Calculated properties

Compound & Space group & Method & Position of the reflectivity dip [nm] & dip reflectance [%] \\
\hline
Ca5Ga5Sn & P-6m2 & DFT (r2SCAN) & 570 & 54 \\
C1 Hf2 In1 Zr1 & P4/mmm & DFT (r2SCAN) & 690 & 42 \\
Al1 Hf2 Ir2 & Immm & DFT (r2SCAN) & 520 & 35 \\
CaNi2H6 & P6/mmm & DFT (r2SCAN) & 470 & 12 \\